Crystal, Symmetry, Functional, Shear modulus G [GPa], Modulus of elasticity [GPa]
Ag3Au5Pt4, P-62m, GGA-PBEsol, 48, 133